Simulation summary

We ran HSE06+D3 on PbTiO3 (P21/m) and found that its density is 7.340 g/cm³, its mean distance to the nearest neighbour is 1.978 Å, its lattice constant a is 6.882 Å, its lattice constant b is 3.098 Å, its lattice constant c is 7.119 Å and its β of the conventional cell is 115.4 °. As measured, PbTiO3 (tetragonal, P4mm) has a density of 7.95 g/cm³ (single crystal, 293 K).